Crystal; Symmetry; System; Functional; Remark; Result
ordered Sn0.5Ge0.5S; Pmn2_1; -; GGA-PBE; doubtful: it includes the strain energy of another functional's geometry; ΔE_f -0.35 eV/atom
ordered Ge0.5Si0.5O2; R-3m; -; SevenNet-0+D3(BJ) (machine-learned potential); -; cell volume per atom 19.0 Å^3/atom
ordered Ge0.5Si2.5N4; Pm; under biaxial strain of +2% in the (001) plane; r²SCAN; -; cell volume per atom 11.0 Å^3/atom
CsGeBrI2; P4/mmm; -; GGA-PBEsol; -; cell volume per atom 37.8 Å^3/atom
MoReS4; P-6m2; -; rVV10; -; ΔE_f -0.66 eV/atom
Na6CS; Pmmm; -; PET-OMAD-S (machine-learned potential); -; ΔE_f 0.16 eV/atom
BiInSb2Te6; R3m; at 0.5 GPa; PBE+D3(BJ); -; cell volume per atom 31.3 Å^3/atom
Pb2ZrSnO6; R3m; -; SevenNet-l3i5 (machine-learned potential); -; ΔE_f -1.92 eV/atom